{"compound": "H-decorated O vacancy near the interface of amorphous Al₂O₃ on amorphous SiO₂", "system": "1.2 Å from interface 1 on the amorphous Al₂O₃ side", "method": "DFT-HSE06", "remark": "one site in one model; a nearby site is lower; a lower state of another sort isn't counted; includes a wider rearrangement of the stack; a lower structure may be missing; the passivant doesn't stay bonded at the defect; not checked against measurements", "binding energy (positive if bound) relative to a free H atom (Fermi level at the VBM of amorphous Al2O3) [eV]": 4.47}
{"compound": "gas-phase fragmentation of the HfCl₂Br⁻ anion to Cl⁻ and neutral HfClBr", "method": "ωB97M-V//ωB97X-D3(BJ)", "remark": "not checked against measurements; spin-contaminated", "dissociation energy at 0 K [eV]": 2.81}
{"compound": "H-terminated GaN(0001) apart from the reaction site", "system": "reaction GaCl3(g) + NH2* → NH(GaCl2)* + HCl(g) (exchange with a surface group; the two bonds swap partners) at a surface Ga atom, 3/4 ML H, with an H-terminated Ga neighbour, 1.05 nm² supercell", "method": "transition-state theory on r²SCAN+rVV10", "remark": "not checked against measurements; the products lie above the transition state; the surface rearranged as it relaxed", "log10 of the rate constant of crossing the barrier in s⁻¹ (from the adsorbed state, 700 °C)": 4.9, "log10 of the rate constant of crossing the barrier in s⁻¹ (from the adsorbed state, 900 °C)": 6.3, "log10 of the rate constant of crossing the barrier in s⁻¹ (from the adsorbed state, 1100 °C)": 7.3}
{"compound": "amorphous 2:1:1 indium-gallium-zinc oxide", "system": "Zn atom (bonded to 4 O at 1.89 to 2.25 Å), melt-quench model no. 7, without defects", "method": "r²SCAN with semicore states", "remark": "such values missed their lab check; a learned potential made the glass", "quadrupole coupling C_Q of ⁶⁷Zn [MHz]": -34.4}
{"compound": "reaction H2* → 2 H* on Mo(110) precovered with 1.1 PhEt per nm²", "system": "1.75 nm² cell, PhEt: ethylbenzene", "method": "r²SCAN+rVV10//rev-vdW-DF2", "remark": "not checked against measurements; it may split as it lands", "reaction energy (each species adsorbed separately) [eV]": -1.13}
{"compound": "Li3In2", "space_group": "R-3m", "system": "r2SCAN structure", "method": "HSE06 + Boltzmann transport with a constant relaxation time", "remark": "the same calculation in r2SCAN missed its lab check on Hall coefficients for a constant mean free path", "ordinary weak-field Hall coefficient at 295 K (negative if electron-like) (field along a) [×10⁻¹⁰ m³/C]": 1.89, "ordinary weak-field Hall coefficient at 295 K (negative if electron-like) (field along c) [×10⁻¹⁰ m³/C]": 5.00, "ordinary weak-field Hall coefficient at 295 K (negative if electron-like) (averaged over directions) [×10⁻¹⁰ m³/C]": 2.92}
{"compound": "WO₂Cl₂(g) + 5 SiH₂I₂(g) → WSi₂(s) + SiCl₂(g) + 2 SiO(g) + 10 HI(g)", "method": "ωB97M-V with measured sublimation enthalpies and rev-vdW-DF2's formation energy of the solid", "remark": "this method missed its lab check", "reaction enthalpy at 298 K [eV]": 7.25}
{"compound": "hafnium silicate", "space_group": "I4₁/amd, tetragonal", "system": "N_O-Hᵢ, charge -1, spin 1/2, about C1 symmetry, nucleus: O with 1 Si at 1.60 Å and 2 Hf at 2.18 to 2.22 Å, 2.18 Å from the atom with the most spin", "method": "DD-PBE0 on HSE06 geometries", "remark": "this charge is never the stable one; the sign means little, as η is near 1", "quadrupole coupling eQVzz/h of ¹⁷O [MHz]": 2.94}
{"compound": "InGaZnO4", "space_group": "P2/m", "system": "Sn on In's site next to a vacancy of Ga, Ga and Zn ordered in rows, charge -1, spin 1/2, on the In site with 6 O at a mean 2.19 Å, about C1 symmetry, nucleus: In with 6 O at 2.13 to 2.31 Å, 4.82 Å from the atom with the most spin", "method": "r²SCAN on HSE06 geometries", "remark": "the isotropic part lacks core polarization", "isotropic ¹¹⁵In hyperfine coupling a [MHz]": -7.00, "axial ¹¹⁵In hyperfine coupling b (A∥ = a + 2b) [MHz]": 0.20}
{"compound": "Sr₂ZrO₄ member of the Ruddlesden-Popper homologous series", "system": "(001) film coherently strained by 0% in plane, P42/ncm, undistorted RP cell frame with a ≤ b", "method": "r²SCAN+rVV10", "remark": "not checked against measurements", "lattice constant a [Å]": 4.140, "lattice constant b [Å]": 4.140, "lattice constant c [Å]": 12.509, "volume per formula unit [Å³]": 107.20, "mean bond angle at the anions that join octahedra [degrees]": 170.0}
{"compound": "bimolecular gas-phase addition step NH₃ + CrO₂Cl₂ → CrO(NH₂)(OH)Cl₂", "method": "r²SCAN-D4//ωB97X-D3(BJ)", "remark": "not checked against measurements", "activation enthalpy at 298 K (from separated reactants, singlet path) [kJ/mol]": 118.1}
{"compound": "a free-standing (001) film of 6 cation layers cut from monoclinic (P21/c) HfO2", "system": "with 1 HF taken up on each face per 26 Å² cell", "method": "r²SCAN+rVV10", "remark": "not checked against measurements", "mean bond length of OH bound to 2 cations (at the surface) [Å]": 2.16, "mean Bader charge of OH bound to 2 cations (at the surface) [e]": -0.68}
{"compound": "the reaction (MeCp)* → cyclo[C(CH2)CHCHCHCH]* + H* on Pt(111)", "method": "RPBE//rev-vdW-DF2", "activation barrier from the adsorbed reactant [eV]": 0.94}
{"compound": "gaseous CH2ClBr", "system": "name: bromochloromethane", "method": "ωB97X-D3(BJ)", "C-H distance (center to ligand) [Å]": 1.085, "C-Cl distance [Å]": 1.759, "C-Br distance [Å]": 1.924, "Br-C-Cl angle [degrees]": 113, "Br-C-H angle [degrees]": 108, "Cl-C-H angle [degrees]": 109}
{"compound": "Gd/Ta co-substituted Pca2₁ Hf₀.₅Zr₀.₅O₂ (Gd on 6.25% of cation sites, Ta on 6.25% of cation sites)", "system": "zero pressure, one Hf₁₄Zr₁₄Gd₂Ta₂O₆₄ SQS", "method": "r²SCAN+rVV10", "volume per cation site [Å³]": 33.77, "mean polar displacement of the anions from their fluorite sites [Å]": 0.286}
{"compound": "isolated neutral Ca–As diatomic system", "system": "lowest-energy state found, classical scattering from the repulsive branch, As incident on Ca at rest, as a function of laboratory energy", "method": "scalar-relativistic r²SCAN", "remark": "not checked against measurements", "nuclear stopping cross section (at 287 eV) [eV Å²]": 509, "nuclear stopping cross section (at 861 eV) [eV Å²]": 899, "nuclear stopping cross section (at 2869 eV) [eV Å²]": 1460, "nuclear stopping cross section (at 8608 eV) [eV Å²]": 2180}
{"compound": "bare NiSi(010), in the setting Pnma, whose b is the shortest axis", "system": "intact adsorbed NH3, coverage 0.89 per nm²", "method": "r²SCAN on r²SCAN+rVV10 geometries", "remark": "the thin slab distorts; the surface is metastable, as it has a lower form", "work function with the adsorbate [eV]": 3.93}
{"compound": "wurtzite GaN carrying Be on the cation sublattice at 8.33% site occupancy and O on the anion sublattice at 8.33% site occupancy", "system": "zero pressure, single Ga₄₄Be₄N₄₄O₄ SQS realization, lowest switching path found with all atoms free to move independently, 48 f.u.", "method": "DFT-r2SCAN", "remark": "not checked against measurements", "switching barrier [meV per formula unit]": 109.3}
{"compound": "hydroxylated monoclinic ZrO2(-111), with 4.5 bridging OH per nm², carrying the product of O-H* + Ru(EtCp)2 → O-Ru(EtCp)* + EtCpH", "system": "reaction Ru(EtCp)* + H2 → RuH* + EtCpH, 1.33 nm² supercell", "method": "r²SCAN+rVV10", "remark": "not checked against measurements; a lower path may exist; the precursor's own reaction is doubtful", "activation barrier (from the adsorbed state) [eV]": 1.24, "transition-state energy (relative to the separated reactants) [eV]": 1.04}
{"compound": "InGaZnO4 (R3m) with Ta on 11.1% of the Ga sites (1.4×10²¹ cm⁻³)", "system": "crystal with Ga and Zn in separate layers, periodic array of neutral dopants, at the undoped r2SCAN lattice, no spin-orbit coupling", "method": "TASK on r²SCAN geometries", "remark": "not checked against measurements", "Fermi level above the conduction band edge (undoped host with as many electrons in rigid bands) [eV]": 1.793, "density of states at the Fermi level (undoped host with as many electrons in rigid bands) [per eV per cm³]": 3.1e+21}
{"compound": "pristine Co(0001)", "system": "ordered monolayer of the sulfonic acid C12H26O3S (R-SO3H → RSO3* + ½ H2, R = dodecyl), grafting density 3.17 molecules/nm², 1 per simulation cell", "method": "rev-vdW-DF2", "remark": "this kind of calculation missed its lab check; such changes were mostly too negative", "change in work function on coating [eV]": -0.12}
{"compound": "Bi-doped SiGe (F-43m, 3.7×10²⁰ cm⁻³, 1.56% of Si sites substituted)", "system": "ordered alloy, periodically repeated neutral dopants, lattice constants fixed at the undoped r2SCAN values, no SOC", "method": "HSE06 on r²SCAN geometries", "remark": "this method missed its lab check", "calculated change in the band gap (undoped host with as many electrons in jellium) [eV]": -0.015, "optical effective mass (undoped host with as many electrons in jellium) [m_e]": 0.324, "unscreened plasma energy (undoped host with as many electrons in jellium) [eV]": 1.25}
{"compound": "oxygen vacancy (V_O) in a-In₂O₃", "system": "E_F at the CBM, referenced to ½O₂", "method": "DFT-HSE06", "remark": "a learned potential made the glass; not checked against measurements", "standard deviation over samples of the formation energy at the most stable site (charge +2) [eV]": 0.17, "standard deviation over samples of the formation energy at the most stable site (charge 0) [eV]": 0.18}
{"compound": "hydroxylated α-cristobalite SiO₂(101) surface with a single-silanol density of 4.9 OH/nm²", "system": "etch step (*O)3SiF + HF(g) + H2O(g) → (*O)2SiF2 + *OH + H2O(g) (HF breaking the Si-O back bond, with H2O as the proton's relay), 1.63 nm² surface cell", "method": "ωB97M-V//r²SCAN+rVV10", "remark": "r2SCAN+rVV10 missed its lab check on barriers; a lower path may exist", "activation barrier (from the adsorbed state) [eV]": 1.37, "transition-state energy (relative to the separated reactants) [eV]": 0.18, "reverse barrier (from the adsorbed products) [eV]": 0.55}
{"compound": "one Mg atom on free-standing graphene with a 21.8° tilt boundary of pentagons and heptagons", "system": "where it lands", "method": "r²SCAN+rVV10", "Bader charge of Mg [e]": 0.97, "shortest Mg-C distance [Å]": 2.42}
{"compound": "Al/Ta co-substituted rutile TiO₂ (1 Al and 1 Ta per 8 f.u., each replacing one Ti)", "system": "lowest-energy configuration found, (101) film epitaxially strained to MoO₂, space group P1, ideal rutile axes, single domain at 0 K and constant strain", "method": "DFT (LDA)", "remark": "the same calculation in r2SCAN+rVV10 missed its lab check; for one orientation of the dopants; undoped rutile TiO2 comes out much too soft", "lowest principal static permittivity": 81.7, "middle principal static permittivity": 107, "highest principal static permittivity": 170}
{"compound": "polar Pca2₁ ZrO₂ containing Mg on 6.25% of cation sites together with compensating O-site vacancies on 3.12% of O sites", "system": "Zr₃₀Mg₂O₆₂ SQS (one configuration), (001) film, in-plane strain +2% biaxial, single domain, long axis labelled 1, polarization axis labelled 3 with its sense taken from the fluorite parent", "method": "DFT-r2SCAN", "remark": "not checked against measurements; the polar phase is strongly distorted", "piezoelectric constant e33 [C/m²]": -1.95, "piezoelectric constant e31 [C/m²]": -3.35, "piezoelectric constant e32 [C/m²]": -3.06, "piezoelectric constant e15 [C/m²]": -0.31, "piezoelectric constant e24 [C/m²]": 0.72}
{"compound": "dangling bond on a Ga atom back-bonded to two As and one O, near the interface between Al₂O₃ and GaAs(001) terminated by Ga", "system": "0.8 Å into the GaAs from interface 1, the upper cation-terminated (001) face of GaAs against Al2O3, total charge 0, reaction: Ga-H + HF → Ga-F + H2", "method": "r²SCAN + harmonic transition-state theory", "remark": "one path at one site in one model; the products have a lower arrangement; only H's modes are counted, with one too many at the saddle; no tunnelling; not checked against measurements", "kinetic isotope effect on the reverse rate, hydrogen over deuterium (at 125 °C)": 0.9, "kinetic isotope effect on the reverse rate, hydrogen over deuterium (at 400 °C)": 1.1}
{"compound": "amorphous 5:1:6 indium-gallium-zinc oxide", "system": "O atom (bonded to 2 In, 1 Ga and 1 Zn at 1.87 to 2.26 Å), melt-quench model no. 2, without defects", "method": "DFT-r2SCAN", "remark": "such values missed their lab check; a learned potential made the glass", "quadrupole coupling C_Q of ¹⁷O [MHz]": -2.07, "field-gradient asymmetry η": 0.85}
{"compound": "β-Si₃N₄(0001) covered with NH₂ (6.0 nm⁻²) and NH (6.0 nm⁻²)", "system": "band of the twist of SiH2 bonded to I and N (mixed with the bend of NH bonded to two Si; skeletal bend at SiH2 bonded to I and N; one mode per cell) at the reacting site after the step N-H* + SiH2I2 → N-SiH2I* + HI, cell area 1.5 nm²", "method": "DFT-PBEsol", "remark": "not checked against measurements; the product may have lower forms; rough, from few k-points", "infrared intensity (per cell, summed over both in-plane directions) [km/mol]": 150}
{"compound": "transition state (TS) of HF(g) + cyclo[OSiH₂OSiH₂OSiH₂](g) → HOSiH₂OSiH₂OSiH₂F(g)", "system": "singlet path; second reactant: a molecular model of a siloxane ring of three Si; surface modeled: silica", "method": "ωB97X-D3(BJ)", "magnitude of the imaginary frequency [cm-1]": 601, "total Hirshfeld charge on the first reactant's atoms [e]": -0.06}
{"compound": "amorphous 1:3:6 indium-gallium-zinc oxide", "system": "O atom (neighbours Ga at 1.87 Å (which has 3 O), Zn at 1.99 Å (4 O), Zn at 2.07 Å (4 O), In at 2.50 Å (6 O); 1.61 Å from the defect) at an O vacancy (charge +1; the missing O was bonded to 2 Ga and 1 Zn; nearest metals Ga at 1.1 Å, Ga at 2.1 Å, Zn at 2.4 Å, Zn at 3.1 Å and Zn at 3.6 Å)", "method": "LAK on r²SCAN geometries", "remark": "a learned potential made the glass; this form is never the stable one in HSE06", "net s spin on the atom (in its PAW sphere) [electrons]": 0.005, "net p spin on the atom (in its PAW sphere) [electrons]": 0.086}